Computed values

crystal; symmetry; case; functional; remark; electron band mass [mₑ]
monoclinic AlGaInP3; Cm; at 4 GPa; r2SCAN meta-GGA; doubtful; 0.35
GeSi2; I-4m2; +2% uniaxial strain along [001], other dimensions held; DFT (PBEsol); -; 0.27
tetragonal Na2Cs3Br5; I4/mmm; -; DFT (PBEsol); -; 0.39
Y2Mn2O7; Fd-3m; -1.5% uniaxial strain along [001]; DFT (PBEsol); -; 1.11